First-principles data

4H-SiC, As–Cl defect pair (AsSi–ClC), most stable geometry for each charge state
functional: HSE06
remark: not checked against measurements
relaxation volume (charge +1, Fermi level at the valence band top): 15.8 Å³
relaxation volume (charge +1, Fermi level at the conduction band bottom): 16.2 Å³
slope of the formation energy with tensile biaxial strain in the (001) plane (charge +1, Fermi level at the valence band top): -420 meV/%
slope of the formation energy with tensile strain under uniaxial stress along [100] (charge +1, Fermi level at the valence band top, minimum over orientations): -175 meV/%
slope of the formation energy with tensile strain under uniaxial stress along [100] (charge +1, Fermi level at the valence band top, maximum over orientations): -149 meV/%